DFT results

S impurity at the Sigma 11 (113) symmetric tilt boundary about [1-10] in fcc Ir, one solute per 0.86 nm² of boundary area | r²SCAN (remark: only its sign was checked against measurements) | Rice-Wang change in the work of separation per solute atom (negative if embrittling) (solute left where the cleavage finds it) -4.07 eV | change in the work of separation per area (solute left where the cleavage finds it) -0.76 J/m²
Co_Si at the (110) twin boundary of MnP-type NiSi, one solute per 0.68 nm² of boundary area | RPBE (remark: not checked against measurements; the fracture surfaces are metastable) | Rice-Wang change in the work of separation per solute atom (negative if embrittling) (solute at its most stable site on either fracture surface) 0.07 eV
Mg solute atom at the Σ3 (112) symmetric tilt grain boundary about [1-10] in fcc Al, one solute per 0.78 nm² of boundary area | RPBE (remark: only its sign in r2SCAN was checked against measurements) | Rice-Wang change in the work of separation per solute atom (negative if embrittling) (solute at its most stable site on either fracture surface) -0.11 eV
Si solute at the bcc Mo Σ5 (001) twist grain boundary, one solute per 0.99 nm² of boundary area | r²SCAN (remark: only its sign was checked against measurements) | Rice-Wang change in the work of separation per solute atom (negative if embrittling) (solute left where the cleavage finds it) -0.35 eV | change in the work of separation per area (solute left where the cleavage finds it) -0.06 J/m²